| Crystal | Symmetry | System | Theory | Work function [eV] |
|---|---|---|---|---|
| rhombohedral C2 Mn2 Nb1 | #166 | (01-18) face | r2SCAN | 3.99 |
| hexagonal As1 C4 Hf1 Ta4 | #194 | (0001) face | r2SCAN | 5.34 |
| rhombohedral In1 Sb1 Sn3 | #166 | (01-15) face | r2SCAN+rVV10 | 4.32 |
| rock-salt LaSe | #225 | (100) face | r2SCAN | 2.36 |